With PBE, we obtain for tetragonal ordered Cd<sub>0.5</sub>Zn<sub>0.5</sub>Te [P-4m2] (under biaxial strain of -2% in the (001) plane) an average electron effective mass of 0.07 m_0. Calculations on Sb2SiO5 [Cmc21] with mBJ yield an average electron effective mass of 0.47 m_0. With PBE, we obtain for tetragonal HgZnSiTe<sub>4</sub> [I-4] an average electron effective mass of 0.13 m_0. In experiments on unstrained InGaZnO4 (amorphous), the electron mass is 0.34 m_e. With PBE+D3(BJ), we obtain for rhombohedral IGZO (InGaZnO<sub>4</sub>) [R3m] (uniaxial strain ∥ [11-20]: -2%) an average electron effective mass of 0.20 m_0. Calculations on monoclinic TlAg<sub>3</sub>Se<sub>2</sub> [C2/m] with r²SCAN yield an average electron effective mass of 0.33 m_0. Calculations on rhombohedral Cs<sub>4</sub>BaBr<sub>6</sub> [R-3c] (uniaxial strain ∥ [11-20]: +1.2%) with PBE yield an average electron effective mass of 0.39 m_0. Calculations on tetragonal SrPbTi<sub>2</sub>O<sub>6</sub> [P4/mmm] with PBE (remark: doubtful) yield an average electron effective mass of 0.65 m_0. With PW91, we obtain for orthorhombic TaNbV<sub>2</sub>O<sub>10</sub> [Amm2] (remark: doubtful) an average electron effective mass of 1.12 m_0.